DFT results

At the r2SCAN level, orthorhombic La<sub>3</sub>Mg<sub>2</sub>Ga<sub>9</sub> (Immm) shows a CIE L* of 82, a color coordinate a* of 0.00, a CIELAB b* (+ yellow, − blue) of 0.00 and a C* (CIELAB color) of 1.